Calculated properties

We ran DD-PBE0 on HSE06 geometries on the F-vacancy pair (F_{O}–V_{Mg}) in rocksalt magnesium monoxide (charge 0, spin 1/2, about C4v symmetry, nucleus: Mg with 6 O at 2.04 to 2.15 Å, 2.15 Å from the atom with the most spin, mean of 4 alike) (remark: HSE06, which gave the structure, may spread the hole too far) and found that its quadrupole coupling eQVzz/h of ²⁵Mg is 3.94 MHz and its net spin on the atom (in its Voronoi cell) is -0.005 electrons.